r²SCAN+rVV10 run on ZrCp(NMe2)3 adsorbed on Ir(111), with a quarter layer of O in fcc hollows (2×2), intact molecule, surface coverage 0.98 nm^-2 finished: shortest bond from adsorbate Zr to surface O = 2.29 Å, shortest bond from adsorbate H to surface Ir = 1.72 Å, largest change in C-H bond length on adsorption = 0.187 Å, largest change in Zr-N bond length on adsorption = 0.164 Å, largest change in C-N bond length on adsorption = -0.096 Å